{"formula": "MgO", "sg": "Fm-3m", "case": "Li on Mg's site next to Na on Mg's site, in its lowest form at each charge", "xc": "HSE06", "remark": "the pair may not be bound; not checked against measurements", "relaxation volume ΔV_rel of the -2 charge state, Fermi energy at the valence band edge [Å^3]": 7.6, "Ω_rel for q = -2 with E_F at the conduction-band minimum [Å^3]": -13.0, "minimum dE_f/dε over defect orientations for biaxial tensile strain in the (001) plane, q = -2, E_F at the VBM [meV/%]": -114, "upper bound over defect orientations of the formation energy change per unit tensile biaxial strain in the (001) plane, charge -2, Fermi level at VBM [meV/%]": -105, "lowest slope of formation energy vs. tensile strain among defect orientations, uniaxial stress along [110], charge -2, Fermi level at the valence band maximum [meV/%]": -59, "maximum strain derivative of the defect formation energy over orientations, uniaxial tension along [110], charge state -2, Fermi level at the VBM [meV/%]": -50}
{"formula": "solid Cu(C14H28N3OS)2 (C14H28N3OS has SMILES CC(C)N(C(=O)N=C([S-])N(C(C)C)C(C)C)C(C)C)", "case": "molecular crystal, space group P-1, 1 formula unit per primitive cell", "xc": "rev-vdW-DF2", "remark": "this method missed its lab check on differences between like compounds; this functional's sublimation energies depend on the pseudopotentials", "ΔH_sub(298 K) [kJ/mol]": 206.6}
{"formula": "amorphous Ga-Zn mixed oxide with a molar Ga-to-Zn ratio of 1:1", "case": "O atom (bonded to 2 Ga and 1 Zn; 2.97 Å from the defect) at interstitial H (charge -1; as a hydroxyl; nearest metals Zn at 2.5 Å, Ga at 2.5 Å, Zn at 2.5 Å, Ga at 2.6 Å and Ga at 3.0 Å)", "xc": "LAK on r2SCAN geometries", "remark": "such values missed their lab check; a learned potential made the glass; metals trap two of the electrons; includes a lasting rearrangement of the glass", "¹⁷O quadrupolar coupling constant C_Q [MHz]": 4.74}
{"formula": "ordered Hf0.5Zr0.5O2", "sg": "#7", "case": "La–H complex (La_Hf–H_i), polar orthorhombic phase, Hf and Zr in alternate (001) planes, charge 0", "xc": "r2SCAN", "remark": "such values missed their lab check", "initial-state O 1s core-level binding energy shift relative to the pristine crystal for an atom 1.2 Å from the defect center [eV]": 1.46, "initial-state O 1s core-level binding energy shift relative to the pristine crystal for an atom 2.1 Å from the defect center [eV]": -0.26, "initial-state O 1s core-level binding energy shift relative to the pristine crystal for an atom 2.3 Å from the defect center [eV]": -0.22, "initial-state O 1s core-level binding energy shift relative to the pristine crystal for an atom 2.5 Å from the defect center [eV]": -0.22, "initial-state O 1s core-level binding energy shift relative to the pristine crystal for an atom 2.8 Å from the defect center [eV]": -0.26, "initial-state O 1s core-level binding energy shift relative to the pristine crystal for an atom 2.9 Å from the defect center [eV]": 0.08}
{"formula": "Gd:ZrO2 in the antipolar Pbca phase, 12.5 cation% Gd, with compensating V_O on 3.12% of O sites", "case": "clamped to the polar phase's (001) plane at -2% biaxial strain, in its own lowest orientation, one quasi-random Zr28Gd4O62 cell", "xc": "HSE06 on r2SCAN+rVV10 geometries", "remark": "not checked against measurements; 4f levels left out", "theoretical band gap E_g (counting any defect levels) [eV]": 5.24}
{"formula": "SiO2 (amorphous, surface OH: 4.1 nm⁻²)", "case": "band of the bend of OH bonded to Hf and Si (one mode per cell) at the reacting site before the step O-H* + O-HfBr3* → (O)2HfBr2* + HBr (earlier: HfBr4 binds at O-H and loses Br as HBr), 1.5 nm² cell", "xc": "r2SCAN+rVV10", "remark": "not checked against measurements; one small patch, and a learned potential made the glass", "IR intensity per cell from the dynamic dipole normal to the surface [km/mol]": 94}
{"formula": "amorphous In-Zn mixed oxide with a molar In-to-Zn ratio of 1:5", "case": "Zn atom (bonded to 4 O; to 5 O without the defect; 2.56 Å from the defect) at an O vacancy holding one H (charge +1; as H on metal; the missing O was bonded to 4 Zn; nearest metals Zn at 1.9 Å, Zn at 1.9 Å, Zn at 2.1 Å, Zn at 2.6 Å and Zn at 3.2 Å)", "xc": "r2SCAN", "remark": "not checked against measurements; a learned potential made the glass; without the cell's charged background, about 0.2 eV higher per unit of positive charge; with the core hole its sign may differ", "initial-state Zn 1s core-level binding energy shift relative to the Zn average in the defect-free film [eV]": 0.49, "Zn 1s BE shift (initial state only, same atom, defective minus pristine) [eV]": 0.59}
{"formula": "hexagonal gallium nitride", "case": "Mg–Mn complex (Mg_Ga–Mn_Ga), charge -1, spin 2, about Cs symmetry, nucleus: Mn with 4 N at 1.89 to 2.02 Å, part of the defect and with the most spin", "xc": "HSE06", "remark": "transition-metal guests' couplings missed their lab check; the orbital term is left out, and may be large", "⁵⁵Mn principal hyperfine coupling constant of smallest magnitude [MHz]": -61.1, "manganese-55 hyperfine tensor eigenvalue with the second-largest absolute value [MHz]": -96.1, "largest-magnitude principal value of the ⁵⁵Mn hyperfine tensor [MHz]": -146, "core contribution to the isotropic hyperfine coupling A_iso(⁵⁵Mn) [MHz]": -236}
{"formula": "interstitial O near the interface of amorphous Al2O3 on amorphous In3GaZn2O8", "case": "1.3 Å into the amorphous Al2O3 from interface 1, bonded to 2 O at charge +2, bonded to 3 Al at charge -2, Fermi level at the VBM of amorphous In3GaZn2O8, against O2 molecules", "xc": "r2SCAN", "remark": "one site in one model; the defect moves or rebonds away from this site; its depth differs with its charge; not checked against measurements", "formation energy (q = -1) [eV]": 2.30, "formation energy (q = -2) [eV]": 2.88}
{"formula": "gaseous AlMe(NH3)", "case": "name: ammine(methyl)aluminium", "xc": "binary-encounter-Bethe (BEB) theory on G0W0 levels//ωB97X-D3(BJ)", "remark": "not checked against measurements", "total ionization cross section at an incident electron energy of 8 eV [Å²]": 0.793, "total ionization cross section at an incident electron energy of 10 eV [Å²]": 1.85, "total ionization cross section at an incident electron energy of 12 eV [Å²]": 2.85, "total ionization cross section at an incident electron energy of 15 eV [Å²]": 4.39, "total ionization cross section at an incident electron energy of 20 eV [Å²]": 6.73, "total ionization cross section at an incident electron energy of 30 eV [Å²]": 9.61}
{"formula": "glassy In2O3", "case": "In atom (bonded to 5 O; to 4 O without the defect; 3.52 Å from the defect) at interstitial H (charge -1; as a hydroxyl; nearest metals In at 2.6 Å, In at 2.7 Å, In at 2.8 Å, In at 3.5 Å and In at 3.6 Å)", "xc": "r2SCAN", "remark": "not checked against measurements; a learned potential made the glass; the structure isn't a minimum in HSE06; it may ionize in a larger cell; metals trap two of the electrons, and in HSE06 such forms are almost never as stable as charge +1; includes a lasting rearrangement of the glass; without the cell's charged background, about 0.2 eV higher per unit of positive charge; with the core hole its sign may differ", "initial-state In 1s core-level binding energy shift relative to the In average in the defect-free film [eV]": -0.22, "In 1s BE shift (initial state only, same atom, defective minus pristine) [eV]": -0.03}
{"formula": "clean IrO2(110) surface with an adsorbed Rh_2 cluster", "case": "unreacted with the surface", "xc": "r2SCAN+rVV10", "remark": "this method missed its lab check; may include a change of the surface itself; the thin slab distorts", "energy of the non-flat (heaped or upright) geometry referenced to the flat-lying geometry [eV]": 3.63}
{"formula": "Ni3Al (trinickel aluminide)", "sg": "#221", "case": "bound Br–vacancy pair, with the vacancy on the Ni site,, Br next to 8 Ni and 4 Al", "xc": "r2SCAN", "remark": "run without spin, though r2SCAN would give the crystal moments", "smallest ħω of the three localized Br modes in a rigid host lattice [meV]": 11, "Br vibrational energy ħω (middle of three modes, frozen host lattice) [meV]": 18, "vibrational quantum hν of Br in a rigid host (stiffest of three modes) [meV]": 18}
{"formula": "β-Si3N4(0001) with 6.0 F and 6.0 NH per nm²", "case": "C atom (in C4H10Al; bonded to 2 H, C and Al; one of 2 alike) of reacted AlEt3 (split into C4H10AlF (with F from the slab, on F) and C2H5 (on Si)), coverage 0.67 per nm²", "xc": "r2SCAN ΔSCF on r2SCAN+rVV10 geometries", "remark": "its lab check passed, but had no case like this; other products may be lower", "C 1s BE (vs. E_vac of the adsorbate-free surface, one-point calibration to experiment) [eV]": 288.57}
{"formula": "Ru (ruthenium)", "sg": "#194", "case": "ordered Ir-for-Ru substitution (1 per 16 Ru sites), neutral Ru15Ir cell of symmetry P-6m2, in tension along [0001], other stresses relaxed", "xc": "PBEsol", "tensile Cauchy stress σ at a strain of 10.6% [GPa]": 46.2, "tensile Cauchy stress σ at a strain of 10.9% [GPa]": 45.7, "tensile Cauchy stress σ at a strain of 11.2% [GPa]": 46.5, "tensile Cauchy stress σ at a strain of 11.5% [GPa]": 46.6, "tensile Cauchy stress σ at a strain of 11.8% [GPa]": 46.6, "tensile Cauchy stress σ at a strain of 12.5% [GPa]": 46.3}
{"formula": "Ge(111), with one H on each top Ge atom, after replacing 7.2 H per nm² by Cl", "case": "1.25 nm² cell", "xc": "r2SCAN+rVV10", "remark": "this method missed its lab check on level shifts", "valence-band maximum (VBM) of the upper half-slab on the absolute vacuum scale [eV]": -6.14, "LUMO level of the upper half of the slab relative to vacuum [eV]": -5.44}
{"formula": "amorphous In-Ga-Zn-O (In:Ga:Zn = 2:1:3)", "case": "O atom (bonded to 2 In and 2 Zn; 3.37 Å from the defect) at an O vacancy holding two H (charge +2; as one H on metal and a hydroxyl; the missing O was bonded to 4 In; nearest metals In at 2.2 Å, In at 2.2 Å, In at 2.5 Å, Zn at 3.0 Å and In at 3.1 Å)", "xc": "LAK on r2SCAN geometries", "remark": "such values missed their lab check; a learned potential made the glass; includes a lasting rearrangement of the glass", "¹⁷O quadrupolar coupling constant C_Q [MHz]": 2.82}
{"formula": "the gas-phase protolysis MoO2(OH)Br + H2O → MoO2(OH)2 + HBr", "xc": "transition-state theory with Eckart tunneling on CCSD(T)//ωB97X-D3(BJ)", "remark": "the same calculation in ωB97M-V missed its lab check on rates; its basis overbinds saddles with such heavy atoms, so the barrier is probably too low", "base-10 logarithm of the limiting high-pressure rate constant k_∞ in cm³ molecule⁻¹ s⁻¹ at 100 °C": -20.9, "base-10 logarithm of the limiting high-pressure rate constant k_∞ in cm³ molecule⁻¹ s⁻¹ at 200 °C": -19.4, "base-10 logarithm of the limiting high-pressure rate constant k_∞ in cm³ molecule⁻¹ s⁻¹ at 300 °C": -18.3, "base-10 logarithm of the limiting high-pressure rate constant k_∞ in cm³ molecule⁻¹ s⁻¹ at 400 °C": -17.6}
{"formula": "gaseous OsF3", "case": "name: osmium trifluoride", "xc": "G0W0@ωB97X-D3(BJ)//ωB97X-D3(BJ)", "remark": "not checked against measurements", "BE of occupied level 7 (levels counted from the highest, degeneracies grouped) [eV]": 15.3, "BE of occupied level 8 (levels counted from the highest, degeneracies grouped) [eV]": 15.4, "BE of occupied level 9 (levels counted from the highest, degeneracies grouped) [eV]": 15.8, "BE of occupied level 10 (levels counted from the highest, degeneracies grouped) [eV]": 16.0, "BE of occupied level 11 (levels counted from the highest, degeneracies grouped) [eV]": 16.2, "BE of occupied level 12 (levels counted from the highest, degeneracies grouped) [eV]": 16.4}
{"formula": "first transition state of Si-Ge bond breaking in the wet etching of SiGe by aqueous NH2O⁻ (cluster model Si(OH)3-GeH3)", "case": "3 further explicit waters, etchant at 1 mol/L, associative path; at this point: Si-O forms", "xc": "B3LYP-D4/C-PCM", "silicon–germanium separation along the bond to the leaving group [angstrom]": 2.385, "imaginary frequency (absolute value) [cm⁻¹]": 120, "internuclear distance of the nascent Si–O bond [angstrom]": 2.304, "angle between the forming bond and the leaving-group bond [°]": 79}
{"formula": "H2O2* dissociation to 2 OH* on Rh(111) pre-covered with 11.9 O atoms/nm²", "case": "1.01 nm² cell", "xc": "harmonic transition-state theory on rev-vdW-DF2", "remark": "this method missed its lab check on clean surfaces' barriers; any barrier to entering the layer is left out", "log₁₀ of the reaction probability per gas-surface collision at 300 °C, without blocking by the layer": -1.0}
{"formula": "the aqueous oxidation of the Ge-Si bond of Ge(OSiH3)2(SiH3)-SiH3 (a cluster model of SiGe under its native oxide) by H2O2", "case": "3 further explicit waters, etchant at 1 mol/L, multistep oxidation", "xc": "LC-ωPBE-D3(BJ)/SMD//B3LYP-D4", "remark": "this method missed its lab check; in ωB97M-V/SMD it lies below a neighboring minimum, so is no barrier from that side", "free energy of activation from the separated reactants to the first transition state at 25 °C (Si–O bond formation with 2 hydrogen transfers) [kJ/mol]": 73.9}
{"formula": "gaseous Cu(Me-amd)2", "case": "name: bis(N,N'-dimethylacetamidinato)copper", "xc": "ωB97M-V//ωB97X-D3(BJ)", "remark": "not checked against measurements; the double hybrid and the other functionals disagree", "adiabatic electron affinity (rearranged anion) [eV]": 1.89}
{"formula": "polar Pca2_1 Hf0.5Zr0.5O2(111) slab between the (0001) faces of two ruthenium electrodes shorted together", "case": "6 cation planes thick, ordered alloy, hcp Ru strained to fit the film, abrupt single-domain model, polarization counted from cubic fluorite, with Al in place of the metal of the electrode's first plane at its top interface, at the bottom electrode", "xc": "LDA on r2SCAN+rVV10 geometries", "remark": "the same calculation in r2SCAN+rVV10 missed its lab check; includes any change in the interface's bonding", "n-type Schottky barrier for P away from the electrode relative to P toward it [eV]": -0.28}
{"formula": "rutile germanium dioxide", "case": "Cd incorporated on the Ge sublattice, net spin 1 μB at charge -1 and 0 μB at charge -2", "xc": "HSE06", "remark": "such values missed their lab check", "ΔE_rel at q = -1, initial geometry q = -2 [eV]": 0.73, "S_HR in charge state -1, from the geometry of charge state -2": 10, "effective harmonic phonon energy of the q = -1 potential energy curve in the -1/-2 configuration coordinate diagram [meV]": 61, "ΔE_rel at q = -2, initial geometry q = -1 [eV]": 0.78, "S_HR in charge state -2, from the geometry of charge state -1": 11, "effective harmonic phonon energy of the q = -2 potential energy curve in the -1/-2 configuration coordinate diagram [meV]": 64}
{"formula": "InAl3As4", "sg": "P-43m", "case": "W on Al's site, an ordered alloy", "xc": "r2SCAN", "remark": "the spin is unsure", "no. of unpaired electrons for defect charge +2": 1, "no. of unpaired electrons for defect charge +1": 2, "no. of unpaired electrons for defect charge 0": 3, "W site-projected magnetic moment inside the PAW augmentation sphere, defect charge +2 [μB]": 0.93, "W site-projected magnetic moment inside the PAW augmentation sphere, defect charge +1 [μB]": 1.61, "W site-projected magnetic moment inside the PAW augmentation sphere, defect charge 0 [μB]": 2.21}
{"formula": "wurtzite GaN with Be on 16.7% of the cation sites and Ge on 16.7% of the cation sites", "case": "stress-free, one quasi-random Ga32Be8Ge8N48 cell", "xc": "LDA", "remark": "not checked against measurements", "static dielectric constant perpendicular to c at fixed strain": 10.08, "static dielectric tensor component ε_33 at fixed strain": 11.11}
{"formula": "amorphous Ga-Zn oxide (Ga:Zn = 1:2)", "case": "Zn atom (neighbours O at 1.89, 1.92, 1.98 and 2.06 Å; nearest metal Zn at 3.00 Å; 2.43 Å from the defect) at interstitial H (charge +1; as a hydroxyl; nearest metals Ga at 2.3 Å, Zn at 2.4 Å, Ga at 2.4 Å, Ga at 2.6 Å and Zn at 2.7 Å)", "xc": "r2SCAN ΔSCF", "remark": "not checked against measurements; a learned potential made the glass; without the cell's charged background, about 0.2 eV higher per unit of positive charge", "Zn 2p XPS binding energy shift vs. the mean over Zn atoms in the defect-free film [eV]": 0.12}
{"formula": "bare silicon (001) surface with a 2×1 reconstruction", "case": "band of the antisymmetric B-H stretch of BH2 bonded to Si and Sn (one mode per cell) at the reacting site after the step BH3(g) → BH2* + H* (at the two atoms of one dimer (bare Si and bare Sn)), 2.4 nm² cell", "xc": "r2SCAN+rVV10", "remark": "the product may have lower forms", "wave number (harmonic) [cm⁻¹]": 2586, "ν_anh (Morse estimate) [cm⁻¹]": 2483, "ν̃_harm with H replaced by ²H [cm⁻¹]": 1933}
{"formula": "reaction AlCpI2* → AlI2* + (Cp)* on Al/Cu-terminated θ-CuAl2(101)", "xc": "rev-vdW-DF2", "Al-C bond length in the transition state (breaking bond) [angstrom]": 3.62, "TS imaginary mode frequency with a frozen slab (absolute value) [cm⁻¹]": 33, "net Bader charge of the adsorbate at the transition state [e]": -0.62, "ZPVE correction to the forward barrier height [eV]": -0.02}
{"formula": "gas-phase reaction InMe2(OtBu) → InMe2(OH) + Me2C=CH2", "xc": "PBE0-D3(BJ)", "remark": "not checked against measurements", "molar entropy of activation for one step at 298 K and 1 bar [J/(mol K)]": 17}
{"formula": "h-boron nitride", "case": "B–Be complex (B_N–Be_B), at the measured lattice, charge 0, spin 1/2, about Cs symmetry, nucleus: N with 3 B at 1.45 to 1.47 Å, 2.51 Å from the atom with the most spin, mean of 2 alike", "xc": "r2SCAN on HSE06 geometries", "remark": "the sign means little, as η is near 1", "quadrupolar coupling constant C_Q for nitrogen-14 [MHz]": 0.22}